With EV93, we obtain for rhombohedral Mg₇S₂Se₂Te₃ (No. 160) a theoretical lowest direct band-gap energy E_dir of 2.236 eV.
With HSE06+D3, we obtain for stibnite (antimony(III) sulfide) (+1.5% shear strain between [001] and [010]) a theoretical lowest direct band-gap energy E_dir of 2.003 eV, an elastic strain energy of 0.513 meV atom⁻¹ and a shearing stress of 0.456 GPa. Experimentally, unstrained Sb2S3 (Pnma) has a smallest direct gap of 1.72 eV (single crystal, direct, optical absorption).
Calculations on monoclinic ScAlTa₂O₈ (No. 3) (on the lattice of LuAlTa2O8) with WC yield a theoretical lowest direct band-gap energy E_dir of 3.636 eV.
With hybrid DFT (HSE06), we obtain for tetragonal Na₃GaI₄ (No. 139) (-1.5% uniaxial strain along [110]) a theoretical lowest direct band-gap energy E_dir of 2.675 eV, an elastic strain energy of 0.487 meV atom⁻¹ and a uniaxial stress (+ tensile, − compressive) of -0.247 GPa.
Calculations on trigonal Ti₂SnPtS₈ (No. 156) (-2.4% biaxial strain in the (0001) plane, other dimensions held) with MN15 yield a theoretical lowest direct band-gap energy E_dir of 2.775 eV.
Calculations on BiNS2F6 (Cmmm) with PBE0 yield a theoretical lowest direct band-gap energy E_dir of 3.730 eV.
Calculations on monoclinic HfAsO₄F (No. 12) with HSEsol yield a theoretical lowest direct band-gap energy E_dir of 6.672 eV.
Calculations on orthorhombic Ba₃SSe₂ (No. 71) (+3% shear strain between [001] and [100]) with DD-r2SCANH yield a theoretical lowest direct band-gap energy E_dir of 3.631 eV.
Calculations on rhombohedral InGa₃Al₂N₆ (No. 146) (-1% biaxial strain in the (11-20) plane) with HSE06@PBE yield a theoretical lowest direct band-gap energy E_dir of 3.283 eV.
Calculations on rhombohedral C₃H₁₂AlN (No. 160) (at 1 GPa) with r2SCAN+D3(BJ)-ATM yield a theoretical lowest direct band-gap energy E_dir of 6.019 eV.
Calculations on orthorhombic Ag₂GeSiTe₄ (No. 42) (+1% uniaxial strain along [001]) with hybrid DFT (HSE06) yield a theoretical lowest direct band-gap energy E_dir of 0.671 eV.
Calculations on orthorhombic beryllium chloride (No. 72) (on the lattice of BeBr2) with HSE06@PBE yield a theoretical lowest direct band-gap energy E_dir of 7.828 eV.
Calculations on Al5PSb4 (R3m) (+1% biaxial strain in the (0001) plane) with HSE12 yield a theoretical lowest direct band-gap energy E_dir of 1.120 eV.
With B3PW91, we obtain for trigonal SnZn₇S₇Se (No. 156) a theoretical lowest direct band-gap energy E_dir of 1.811 eV and a median energy of optical transitions of 6.932 eV.
With DFT-PBEsol, we obtain for orthorhombic Zn₈SSe₂Te₅ (No. 25) a theoretical lowest direct band-gap energy E_dir of 0.740 eV.
Calculations on trigonal Cd₂Hg₂STe₃ (No. 156) (+0.5% biaxial strain in the (0001) plane) with hybrid DFT (HSE06) yield a theoretical lowest direct band-gap energy E_dir of 0.260 eV, an elastic strain energy of 0.374 meV atom⁻¹ and an average in-plane normal stress (+ tensile, − compressive) of 0.363 GPa.